Calculated properties

Formula & Symmetry & System & Functional & Remark & Result \\
\hline
ruthenia & P4₂/mnm & helium diffusing interstitially, at the highest-energy transition state for diffusion along [001], He coordinated by 4 O and 4 Ru & r²SCAN & run without spin, though r2SCAN would give the crystal moments & partial charge on helium from Bader analysis -0.05 e; V_Bader(He) 4.2 Å^3 \\
an extra He atom in amorphous Ta4N5 & - & in one cell, at the most stable site, with nearby atoms N 2.29, N 2.32, N 2.42, N 2.46, N 2.48, N 2.49, Ta 2.63, Ta 2.67, Ta 2.79, Ta 2.81, Ta 3.10, Ta 3.23, Ta 3.23 Å away & r²SCAN & a learned potential made the glass & He net atomic charge (Bader partitioning) -0.06 e; estimated helium partial volume v_He 2.0 Å^3; largest shift in a host atom's position (one nitrogen atom) 0.08 Å \\
Al & Fm-3m & He migration by the interstitial mechanism, at the highest saddle for diffusion in three dimensions, He next to 4 Al & r²SCAN & - & partial charge on helium from Bader analysis -0.22 e; V_Bader(He) 5.3 Å^3 \\